Simulation summary

* Sc3Pd2Ge4 (C2/m), neutral H interstitial, 27-atom cell, from the pure elements: PBEsol ΔEf 0.2 eV
* ordered ScGa2.5Al0.5 (Pbam), neutral scandium vacancy, 32-atom cell, from the pure elements: PBEsol (remark: doubtful) ΔEf 2.3 eV
* Ni3B (Cmcm), (100) surface, 4.1 Å film: PBEsol E_surf 2.9 J/m^2
* CaZrIr2 (P4/mmm), (110) surface, 4.5 Å film: LDA (remark: doubtful: it includes the strain energy of another functional's geometry) E_surf 1.8 J/m^2
* VCs3O2S2 (Imm2), (100) face, 16.3 Å film: PBEsol electron affinity (EA) 1.9 eV
* rubidium potassium silver antimonide Rb3K2AgSb2 (R-3m), (10-10) face, 8.7 Å film: PBEsol E_surf 0.4 J/m^2
* TaNb2WP4 (Pmm2), neutral Ta-on-Nb antisite (site 1 of 2), 32-atom cell, from the pure elements: PET-MAD-S 1.6 (machine-learned potential) ΔEf 0.2 eV
* YGeBi (Cmcm): PBEsol ΘD (elastic) 248.9 K
* VHf3S4Se4 (Pm): r2SCAN (remark: doubtful: the cells may be in different spin or electronic states, so their differences needn't come from the stated change) maximum local spin moment 1.412 μB
* palladium telluride Pd2Te3 (R-3): r2SCAN a 7.097 angstrom, length of lattice vector c 16.87 angstrom
* Mg3Se2Te (Cc), (010) face, 13.0 Å film: MGGAC ionization energy 6.7 eV
* ordered HgS0.5Se0.5 (I-42d), neutral mercury vacancy, 32-atom cell, from the pure elements: AM05 (remark: doubtful: it includes the strain energy of another functional's geometry) ΔEf 3.1 eV
* magnesium cadmium sulfide MgCd5S6 (R3), antimony-for-sulfur substitution (site 4 of 4), 4.17% Sb: PBEsol net spin magnetic moment per cell 1 μB, maximum local spin moment 0.263 μB
* HgSbTeI (Cm), (010) surface, 6.4 Å film: PBEsol ionization energy 5.0 eV
* tungsten chromium boride W3CrB4 (Imm2), (100) face, 6.1 Å film: r2SCAN WF 4.5 eV
* copper tin chloride Cu2SnCl6 (R-3): rVV10 E_f -0.9 eV per atom